Calculated properties

bare hexagonal La₂O₃(0001) surface, C atom (bonded to H and 2 O, and to O of the surface) of intact adsorbed HCOOH, adsorbate coverage of 0.83 per nm² by r2SCAN on r2SCAN+rVV10 geometries (remark: at best metastable, as a reacted form is lower; a bond of the surface opens; a little less sure, as it converged slowly) => C Bader charge (core-hole state, incl. hole charge) 0.41 e, screening electrons gained by the adsorbate with the core hole (Bader count, which overstates charge transfer) 0.82
an N vacancy near the interface of pseudomorphic Al0.5Ga0.5N on GaN(0001), 1.5 Å into the Al0.5Ga0.5N from interface 2, the N face, (000-1), of GaN against Al0.5Ga0.5N, at a site bonded to 2 Al + 2 Ga by HSE06 (remark: one site in one model; shallow levels aren't counted) => stable charge state q at E_F = E_V (GaN) 3 e, stable charge state at the CBM of GaN 0.00 e
hydroxylated α-Al2O3(0001), with 15.3 bridging OH per nm², reaction O-AlH2(NEtMe2)* + H2O → O-AlH(OH)(NEtMe2)* + H2 (co-reactant's ligand exchange; following O-H* + AlH3(NEtMe2) → O-AlH2(NEtMe2)* + H2; the grafted Al is bonded to one O and one OH of the surface), 1.37 nm² cell by ωB97M-V//r2SCAN+rVV10 (remark: not checked against measurements; other bonds change too) => energy change on going from the separated reactants to the separated products -1.28 eV, reaction energy from separated reactants to adsorbed products, before desorption -1.38 eV, desorption energy of the gaseous product 0.10 eV
O vacancy with added F near the interface of orthorhombic HfO₂(100) on amorphous SiO₂, 0.7 Å deep in the o-phase HfO₂, relative to interface 1 by HISS (remark: one site in one model; a lower state of another sort isn't counted; not checked against measurements) => binding energy (positive if bound) relative to a free F atom (Fermi level at the VBM of orthorhombic HfO2) 2.09 eV, binding energy (positive if bound) relative to a free F atom (Fermi level at mid-gap of orthorhombic HfO2) 5.54 eV
zinc-blende ZnS, sulfur-site carbon (C_S) by DD-RSH-CAM (remark: this charge state isn't settled) => minimum C–S interatomic distance in charge state +4 1.68 Å, C off-site displacement, q = +4 2.43 Å, minimum C–S interatomic distance in charge state +3 1.77 Å, C off-site displacement, q = +3 2.28 Å, minimum C–S interatomic distance in charge state +2 1.71 Å, C off-site displacement, q = +2 1.14 Å
single interstitial Ge atom in a-Si₂N₂O, for q = 0, averaged over cells with only the lowest-energy site of each counted by HSE06 on r2SCAN geometries (remark: not checked against measurements; a learned potential made the glass; the guest binds to a flaw of the glass in some cells) => insertion energy relative to an isolated Ge atom -2.10 eV
O vacancy with added H near the interface of orthorhombic Hf₀.₅Zr₀.₅O₂(100) on amorphous SiO₂, within non-crystalline SiO₂, 1.9 Å from interface no. 1 by r²SCAN (remark: one site in one model; the passivant doesn't stay bonded at the defect; not checked against measurements) => binding energy E_b referenced to an isolated H atom, positive for a bound state, with the defect charge unchanged at +1 5.18 eV, binding energy (positive if bound) relative to a free H atom (Fermi level at mid-gap of orthorhombic Hf0.5Zr0.5O2) 3.29 eV
amorphous In-Ga-Zn-O (In:Ga:Zn = 2:1:2), O atom (bonded to 1 In, 1 Ga and 1 Zn; 2.73 Å from the defect) at an O vacancy (charge 0; the missing O was bonded to 1 In, 1 Ga and 1 Zn; nearest metals Ga at 1.7 Å, Zn at 1.8 Å, Zn at 2.6 Å, In at 2.9 Å and Ga at 3.7 Å) by LAK on r2SCAN geometries (remark: such values missed their lab check; a learned potential made the glass) => NQCC C_Q for ¹⁷O 5.10 MHz
amorphous In-Ga-Zn-O (In:Ga:Zn = 2:1:3), O atom (neighbours Ga at 1.84 Å (which has 4 O), Zn at 2.00 Å (4 O), In at 2.14 Å (6 O), In at 2.36 Å (6 O)), defect-free, melt-quenched sample 5, broadened by 1 eV, energy scale aligned to the experimental peak of ZnO by LAK with a full core hole on r2SCAN geometries (remark: such values missed their lab check; a learned potential made the glass) => oxygen K-edge XAS onset (0.25 Mb cross-section threshold) 532.25 eV, O K-edge XAS intensity-weighted average energy (IWAE, 528–548 eV) 538.37 eV, O K-edge XAS peak position (1st of 3 peaks) 534.1 eV, energy of the 2nd of 3 maxima in the oxygen K-edge X-ray absorption spectrum 537.9 eV, oxygen K-edge NEXAFS peak position (3rd peak out of 3) 540.9 eV
intermediate in the aqueous cleavage of the Si-N bond of Si(OPO(OH)2)(OH)2-NHSiH3 (a cluster model of nitride in phosphoric acid) by H2F3⁻, 3 further explicit waters, etchant at 1 mol/L, associative path; at this point: adduct by ωB97M-V/SMD//B3LYP-D4 => Si(central)–N(leaving) Wiberg index 0.42, q_IAO(central Si) 1.90 e, IAO charge q(N) of the leaving atom -0.94 e, WBI of the newly formed Si–F bond 0.53
the reaction (CH3)2NNH2* → CH3N(CH2)NH2* + H* on Mo(110) precovered with 8.0 Cl per nm², 1.12 nm² cell by harmonic transition-state theory on RPBE//rev-vdW-DF2 (remark: the barrier may be too high, as the path starts above the reactants' lowest state; may be too fast, as any rise to the separated fragments isn't counted) => log10(reaction probability per collision from the gas) at 300 °C, site blocking by the layer ignored -26.7
reaction Ir(EtCp)(chd)* → Ir(cyclo[CH2CHCHCHCHCH])(EtCp)* + H* on Ir(211) precovered with 7.7 NH per nm², 1.82 nm² cell, chd: 1,3-cyclohexadiene by rev-vdW-DF2 (remark: this method missed its lab check on clean surfaces' barriers) => E_TS relative to the gas-phase reactant -1.19 eV
c-Si, nitrogen–nickel defect pair (N_Si–Niᵢ), spin magnetic moments of 1 and 0 μB in charge states 0 and -1, respectively by r²SCAN (remark: such values missed their lab check) => spectral width of the emission at T = 0 K (e⁻ capture, initial q = 0) 0.11 eV, emission FWHM at 0 K for hole capture in charge state -1 0.09 eV
Ti_Ni substitution at the Σ3 (111)[11̄0] STGB in CsCl-type NiAl, 3.52 at/nm² of solute by r²SCAN (remark: the solute changed the boundary's structure) => shortest titanium-nickel distance 2.44 Å, shortest titanium-aluminum distance 2.63 Å, Bader charge q_B of the Ti impurity 1.20 e, Δδ_n (normal expansion, relative to clean GB) 0.24 Å
hexagonal BN, aluminum–beryllium defect pair (Al_B–Be_B), at the measured lattice, charge +1, spin 1, about C1 symmetry, nucleus: N with 1 B at 1.42 Å, 1 Be at 1.58 Å and 1 Al at 1.79 Å, with the most spin by r2SCAN on HSE06 geometries => ¹⁴N nuclear quadrupole coupling constant 4.64 MHz, site spin magnetisation (Voronoi-cell integration) 0.658 electrons
amorphous oxide of Ga and Zn in the atomic ratio 1:2, Zn atom (bonded to 4 O at 1.88 to 2.40 Å), undefected host, quenched structure no. 4 by LAK on r2SCAN geometries (remark: such values missed their lab check; a learned potential made the glass) => nuclear quadrupole coupling constant C_Q of ⁶⁷Zn 48.2 MHz